compound	system	functional	remark	result
gaseous SiFCl2	name: dichlorofluorosilyl radical	binary-encounter-Bethe (BEB) theory on G0W0 levels//ωB97X-D3(BJ)	not checked against measurements	electron collisional ionisation rate coefficient in a Maxwellian plasma with kT_e = 2 eV 1.6e-16 m³/s; electron collisional ionisation rate coefficient in a Maxwellian plasma with kT_e = 3 eV 1.6e-15 m³/s; electron collisional ionisation rate coefficient in a Maxwellian plasma with kT_e = 5 eV 1.2e-14 m³/s; electron collisional ionisation rate coefficient in a Maxwellian plasma with kT_e = 10 eV 6.6e-14 m³/s
gaseous AuF2	name: gold difluoride	binary-encounter-Bethe (BEB) theory on Hartree-Fock orbitals with an ωB97M-V threshold	not checked against measurements; its ionization threshold is unsure	electron collisional ionisation rate coefficient in a Maxwellian plasma with kT_e = 2 eV 2.3e-17 m³/s; electron collisional ionisation rate coefficient in a Maxwellian plasma with kT_e = 3 eV 3.4e-16 m³/s
gaseous AuH	name: gold monohydride	binary-encounter-Bethe (BEB) theory on G0W0 levels//ωB97X-D3(BJ)	not checked against measurements	electron collisional ionisation rate coefficient in a Maxwellian plasma with kT_e = 2 eV 2.5e-16 m³/s; electron collisional ionisation rate coefficient in a Maxwellian plasma with kT_e = 3 eV 1.9e-15 m³/s; electron collisional ionisation rate coefficient in a Maxwellian plasma with kT_e = 5 eV 1.2e-14 m³/s; electron collisional ionisation rate coefficient in a Maxwellian plasma with kT_e = 10 eV 5.6e-14 m³/s
gaseous n-C3F7	name: heptafluoropropyl radical	binary-encounter-Bethe (BEB) theory on G0W0 levels//ωB97X-D3(BJ)	not checked against measurements	electron collisional ionisation rate coefficient in a Maxwellian plasma with kT_e = 2 eV 4e-17 m³/s; electron collisional ionisation rate coefficient in a Maxwellian plasma with kT_e = 3 eV 5.1e-16 m³/s; electron collisional ionisation rate coefficient in a Maxwellian plasma with kT_e = 5 eV 5.5e-15 m³/s; electron collisional ionisation rate coefficient in a Maxwellian plasma with kT_e = 10 eV 4.6e-14 m³/s
gaseous SiH(OSiH3)	name: hydrido(siloxo)silicon	binary-encounter-Bethe (BEB) theory on G0W0 levels//ωB97X-D3(BJ)	not checked against measurements	electron collisional ionisation rate coefficient in a Maxwellian plasma with kT_e = 2 eV 3.6e-16 m³/s; electron collisional ionisation rate coefficient in a Maxwellian plasma with kT_e = 3 eV 2.6e-15 m³/s; electron collisional ionisation rate coefficient in a Maxwellian plasma with kT_e = 5 eV 1.5e-14 m³/s; electron collisional ionisation rate coefficient in a Maxwellian plasma with kT_e = 10 eV 7.4e-14 m³/s
gaseous ZnEt(OSiH3)	name: ethyl(siloxo)zinc	binary-encounter-Bethe (BEB) theory on G0W0 levels//ωB97X-D3(BJ)	not checked against measurements	electron collisional ionisation rate coefficient in a Maxwellian plasma with kT_e = 2 eV 2.7e-16 m³/s; electron collisional ionisation rate coefficient in a Maxwellian plasma with kT_e = 3 eV 2.5e-15 m³/s; electron collisional ionisation rate coefficient in a Maxwellian plasma with kT_e = 5 eV 1.8e-14 m³/s; electron collisional ionisation rate coefficient in a Maxwellian plasma with kT_e = 10 eV 9.5e-14 m³/s
gaseous SiF2(NH2)	name: amidodifluorosilicon	binary-encounter-Bethe (BEB) theory on G0W0 levels//ωB97X-D3(BJ)	not checked against measurements	electron collisional ionisation rate coefficient in a Maxwellian plasma with kT_e = 2 eV 1.4e-16 m³/s; electron collisional ionisation rate coefficient in a Maxwellian plasma with kT_e = 3 eV 1.1e-15 m³/s; electron collisional ionisation rate coefficient in a Maxwellian plasma with kT_e = 5 eV 7.4e-15 m³/s; electron collisional ionisation rate coefficient in a Maxwellian plasma with kT_e = 10 eV 4.3e-14 m³/s
gaseous Mo(OH)2	name: dihydroxomolybdenum	binary-encounter-Bethe (BEB) theory on G0W0 levels//ωB97X-D3(BJ)	not checked against measurements	electron collisional ionisation rate coefficient in a Maxwellian plasma with kT_e = 2 eV 6.1e-16 m³/s; electron collisional ionisation rate coefficient in a Maxwellian plasma with kT_e = 3 eV 3.7e-15 m³/s; electron collisional ionisation rate coefficient in a Maxwellian plasma with kT_e = 5 eV 1.9e-14 m³/s; electron collisional ionisation rate coefficient in a Maxwellian plasma with kT_e = 10 eV 8.1e-14 m³/s
gaseous RhS	name: rhodium monosulfide	binary-encounter-Bethe (BEB) theory on Hartree-Fock orbitals with an ωB97M-V threshold	not checked against measurements	electron collisional ionisation rate coefficient in a Maxwellian plasma with kT_e = 2 eV 7.1e-16 m³/s; electron collisional ionisation rate coefficient in a Maxwellian plasma with kT_e = 3 eV 4.4e-15 m³/s; electron collisional ionisation rate coefficient in a Maxwellian plasma with kT_e = 5 eV 2.2e-14 m³/s; electron collisional ionisation rate coefficient in a Maxwellian plasma with kT_e = 10 eV 9.1e-14 m³/s
gaseous Pt(MeCp)Me2(NH2)	name: amidodimethyl(methylcyclopentadienyl)platinum	binary-encounter-Bethe (BEB) theory on G0W0 levels//ωB97X-D3(BJ)	not checked against measurements	electron collisional ionisation rate coefficient in a Maxwellian plasma with kT_e = 2 eV 1.5e-15 m³/s; electron collisional ionisation rate coefficient in a Maxwellian plasma with kT_e = 3 eV 9.4e-15 m³/s; electron collisional ionisation rate coefficient in a Maxwellian plasma with kT_e = 5 eV 5.2e-14 m³/s; electron collisional ionisation rate coefficient in a Maxwellian plasma with kT_e = 10 eV 2.5e-13 m³/s
gaseous ZrCl(OMe)	name: chloro(methoxo)zirconium	binary-encounter-Bethe (BEB) theory on G0W0 levels//ωB97X-D3(BJ)	not checked against measurements; a ground state's spin is unsure	electron collisional ionisation rate coefficient in a Maxwellian plasma with kT_e = 2 eV 1.3e-15 m³/s; electron collisional ionisation rate coefficient in a Maxwellian plasma with kT_e = 3 eV 6.4e-15 m³/s; electron collisional ionisation rate coefficient in a Maxwellian plasma with kT_e = 5 eV 2.9e-14 m³/s; electron collisional ionisation rate coefficient in a Maxwellian plasma with kT_e = 10 eV 1.2e-13 m³/s
gaseous TaHF3	name: trifluorohydridotantalum	binary-encounter-Bethe (BEB) theory on G0W0 levels//ωB97X-D3(BJ)	not checked against measurements	electron collisional ionisation rate coefficient in a Maxwellian plasma with kT_e = 2 eV 1.8e-16 m³/s; electron collisional ionisation rate coefficient in a Maxwellian plasma with kT_e = 3 eV 1.3e-15 m³/s; electron collisional ionisation rate coefficient in a Maxwellian plasma with kT_e = 5 eV 8.4e-15 m³/s; electron collisional ionisation rate coefficient in a Maxwellian plasma with kT_e = 10 eV 4.7e-14 m³/s
gaseous InMe(NCO)	name: (isocyanato)(methyl)indium	binary-encounter-Bethe (BEB) theory on G0W0 levels//ωB97X-D3(BJ)	not checked against measurements	electron collisional ionisation rate coefficient in a Maxwellian plasma with kT_e = 2 eV 4.1e-16 m³/s; electron collisional ionisation rate coefficient in a Maxwellian plasma with kT_e = 3 eV 2.8e-15 m³/s; electron collisional ionisation rate coefficient in a Maxwellian plasma with kT_e = 5 eV 1.7e-14 m³/s; electron collisional ionisation rate coefficient in a Maxwellian plasma with kT_e = 10 eV 8.4e-14 m³/s
gaseous ZrCpMe2	name: (cyclopentadienyl)dimethylzirconium	binary-encounter-Bethe (BEB) theory on G0W0 levels//ωB97X-D3(BJ)	not checked against measurements	electron collisional ionisation rate coefficient in a Maxwellian plasma with kT_e = 2 eV 1.8e-15 m³/s; electron collisional ionisation rate coefficient in a Maxwellian plasma with kT_e = 3 eV 9.6e-15 m³/s; electron collisional ionisation rate coefficient in a Maxwellian plasma with kT_e = 5 eV 4.7e-14 m³/s; electron collisional ionisation rate coefficient in a Maxwellian plasma with kT_e = 10 eV 2e-13 m³/s
gaseous ZrF4(py)	name: tetrafluoro(pyridine)zirconium	binary-encounter-Bethe (BEB) theory on G0W0 levels//ωB97X-D3(BJ)	not checked against measurements	electron collisional ionisation rate coefficient in a Maxwellian plasma with kT_e = 2 eV 2e-16 m³/s; electron collisional ionisation rate coefficient in a Maxwellian plasma with kT_e = 3 eV 2.2e-15 m³/s; electron collisional ionisation rate coefficient in a Maxwellian plasma with kT_e = 5 eV 1.8e-14 m³/s; electron collisional ionisation rate coefficient in a Maxwellian plasma with kT_e = 10 eV 1.1e-13 m³/s
gaseous PtCl2(tmeda)	name: dichloro(tetramethylethylenediamine)platinum	binary-encounter-Bethe (BEB) theory on Hartree-Fock orbitals with an ωB97M-V threshold	not checked against measurements	electron collisional ionisation rate coefficient in a Maxwellian plasma with kT_e = 2 eV 1.1e-15 m³/s; electron collisional ionisation rate coefficient in a Maxwellian plasma with kT_e = 3 eV 7.7e-15 m³/s; electron collisional ionisation rate coefficient in a Maxwellian plasma with kT_e = 5 eV 4.5e-14 m³/s; electron collisional ionisation rate coefficient in a Maxwellian plasma with kT_e = 10 eV 2.2e-13 m³/s